DFT results

We ran DFT-r2SCAN on a Ga atom (bonded to 4 O; 3.88 Å from the defect) at interstitial H (charge +1; as a hydroxyl; nearest metals Zn at 2.4 Å, In at 2.6 Å, In at 2.7 Å, Zn at 2.9 Å and Zn at 3.0 Å) in a-InGaZnO4 obtained at a quenching rate of 3 K ps⁻¹ (remark: such values missed their lab check; a learned potential made the glass) and found that its C_Q(⁷¹Ga) is 10.1 MHz and its η (EFG) is 0.57.